Computed values

A sheet of Hf2TiS4Se2 was studied in hybrid DFT (HSE06), where its electron affinity χ equals 5.22 eV.
Within DFT-PBEsol, Pb substituting for Sb in a sheet of SbSeO (1 in 10) is found to have a lattice parameter a of 3.608 Å, a lattice parameter b of 14.73 Å, a height difference Δz between the highest and lowest atoms of 2.039 Å, a mean distance between the dopant and its 3 nearest neighbours of 2.438 Å and a per-atom area change ΔA/A0 of -0.941 %.
a (11-20)-oriented KBiSSe surface (space group R3m) (4.2 Å thick) was studied in hybrid DFT (HSE06), where its surface energy equals 0.18 J/m^2.
A neutral Hf vacancy (next to 3 C and 3 N) in Hf₂TaC₂N (space group P3m1) (pure-element reservoirs, 54-atom supercell) was studied in DFT-PBEsol, where its energy of formation equals 4.92 eV.
Within PET-MAD-S 1.6 (machine-learned potential), RuPtP (space group F-43m) is found to have a min. optical phonon freq. at Γ (imag. as negative) of 211.9 cm⁻¹.
Hf3Ti2N5 (space group I4/mmm) was studied in DFT (r2SCAN), where its electronic density of states near the Fermi level (within about 0.4 eV) equals 0.389 states/eV per atom.
a (10-10)-oriented MoNi₂ surface (space group P6/mmm) (10.5 Å thick) was studied in DFT-PBEsol, where its electronic density of states near the Fermi level (within about 0.2 eV) equals 1.108 states/eV per atom.
a (1 0 0)-oriented MgLu₂Ge₂ surface (space group P4/mbm) (14.1 Å thick) was studied in PET-OMAD-S (machine-learned potential), where its surface energy equals 1.33 J/m^2.
Within DFT (r2SCAN), a neutral Ga vacancy (site 8 of 8) in Ga4NP3 (space group Cm) (32-atom cell) is found to have an average nearest-neighbor outward relaxation at the defect site of -0.139 Å and a maximum change in position of a host atom of 0.750 Å.
Within MACE-MPA-0 (machine-learned potential), a (1 1 0)-oriented HfRhCuAl surface (space group F-43m) (6.6 Å thick) is found to have a surface energy of 1.54 J/m^2.
A (001) film of KMnO₄ (~11 Å thick, outermost O replaced by S) was studied in hybrid DFT (HSE06), where its theoretical Eg^dir equals 1.529 eV.
A Sn dopant on an Al site (8-fold site) in Ca₃Ag₂Al₉ (space group C2/m) (substitution level 1/18) was studied in DFT (r2SCAN), where its substitutional energy equals 0.08 eV.